{"formula": "orthorhombic InTa2Se2S2", "sg": "Imm2, orthorhombic", "xc": "r2SCAN", "distance between the nearest tantalum and sulfur atoms [Å]": 2.44, "distance between the nearest tantalum and selenium atoms [Å]": 2.60, "distance between the nearest indium and selenium atoms [Å]": 3.15}
{"formula": "monoclinic Mg2MoO4(SeO3)", "sg": "P21, monoclinic", "xc": "r2SCAN", "distance between the nearest selenium and oxygen atoms [Å]": 1.71, "distance between the nearest molybdenum and oxygen atoms [Å]": 1.75, "distance between the nearest magnesium and oxygen atoms [Å]": 1.99}
{"formula": "trigonal RbPbMgCl6", "sg": "P-31c, trigonal", "xc": "r2SCAN+rVV10", "distance between the nearest magnesium and chlorine atoms [Å]": 2.51, "distance between the nearest lead and chlorine atoms [Å]": 2.71, "distance between the nearest rubidium and chlorine atoms [Å]": 3.24}
{"formula": "trigonal YMgAu2Zn2", "sg": "P-3m1, trigonal", "xc": "r2SCAN", "distance between the nearest gold and zinc atoms [Å]": 2.58, "distance between the nearest magnesium and zinc atoms [Å]": 2.92, "distance between the nearest yttrium and gold atoms [Å]": 3.14}
{"formula": "tetragonal CaRhZnSi2", "sg": "I-4m2, tetragonal", "xc": "r2SCAN", "shortest Si–Si bond length [Å]": 2.40, "distance between the nearest rhodium and silicon atoms [Å]": 2.44, "distance between the nearest zinc and silicon atoms [Å]": 2.44, "distance between the nearest calcium and silicon atoms [Å]": 3.12}
{"formula": "tetragonal La3In2", "sg": "P4/mbm, tetragonal", "xc": "r2SCAN", "shortest In–In bond length [Å]": 2.91, "distance between the nearest lanthanum and indium atoms [Å]": 3.36}
{"formula": "Na2ThPuF8", "sg": "I-4m2", "xc": "r2SCAN+U", "distance between the nearest thorium and fluorine atoms [Å]": 2.35, "distance between the nearest sodium and fluorine atoms [Å]": 2.46, "distance between the nearest plutonium and fluorine atoms [Å]": 2.50}
{"formula": "monoclinic NiPdNbTe3", "sg": "P21/m, monoclinic", "xc": "r2SCAN+rVV10", "shortest Ni–Ni bond length [Å]": 2.52, "distance between the nearest nickel and tellurium atoms [Å]": 2.52, "distance between the nearest nickel and niobium atoms [Å]": 2.64, "distance between the nearest palladium and tellurium atoms [Å]": 2.64}
{"formula": "tetragonal Fr2KTaTe4", "sg": "I-42m, tetragonal", "xc": "r2SCAN+rVV10", "distance between the nearest tantalum and tellurium atoms [Å]": 2.62, "distance between the nearest potassium and tellurium atoms [Å]": 3.43, "distance between the nearest francium and tellurium atoms [Å]": 3.79}
{"formula": "orthorhombic HfCu2Au", "sg": "Pmmn, orthorhombic", "xc": "r2SCAN", "distance between the nearest copper and gold atoms [Å]": 2.63, "distance between the nearest hafnium and copper atoms [Å]": 2.72}
{"formula": "orthorhombic TaNb2W3Mo6", "sg": "Immm, orthorhombic", "xc": "r2SCAN", "distance between the nearest tungsten and molybdenum atoms [Å]": 2.75, "distance between the nearest niobium and molybdenum atoms [Å]": 2.76, "distance between the nearest tantalum and molybdenum atoms [Å]": 2.76}
{"formula": "tetragonal La8Ge5Si", "sg": "I-4, tetragonal", "xc": "r2SCAN", "distance between the nearest lanthanum and silicon atoms [Å]": 3.07, "distance between the nearest lanthanum and germanium atoms [Å]": 3.08}